DFT results

| Formula | Symmetry | Method | Result |
|---|---|---|---|
| Li3PaPu2Te6 | C2/m | r²SCAN+rVV10 | mean Bader charge (Li) 0.91 e; mean Bader charge (Pa) 1.87 e; mean Bader charge (Pu) 1.50 e; mean Bader charge (Te) -1.27 e |
| MgZr$_{3}$PdPt$_{2}$In$_{2}$ | Amm2, #38 | r2SCAN meta-GGA | permittivity at 633 nm (ε1) -0.99; permittivity at 633 nm (ε2) 28 |